Calculated properties

We ran optB86b-vdW on HfFeGe(001) (space group I4/mmm, No. 139) (19.7 Å thick) and found that its DOS within ~0.2 eV of EF is 0.716 states/eV per atom, its spin polarization ratio near the Fermi energy is 3.33 % and its maximum site-projected spin moment is 1.928 Bohr magnetons.
When Y3AsS2(10-10) (space group P-3m1, No. 164) (13.6 Å thick) is calculated with vdW-DF2, the DOS within ~0.2 eV of EF is 0.460 states/eV per atom.
We ran LDA on LaIrSbO(100) (space group P4/nmm, No. 129) (12.6 Å thick) and found that its DOS within ~0.2 eV of EF is 0.295 states/eV per atom.
When MnFe2Ni3 (space group C2/m, No. 12) is calculated with GGA-PBEsol (remark: doubtful), the DOS within ~0.2 eV of EF is 1.292 states/eV per atom, the spin polarization ratio near the Fermi energy is -31.94 %, the G_Hill is 95.54 GPa, the VRH Young's modulus is 251.0 GPa, the maximum site-projected spin moment is 2.273 Bohr magnetons and the Voigt-Reuss-Hill Poisson ratio ν_VRH is 0.313.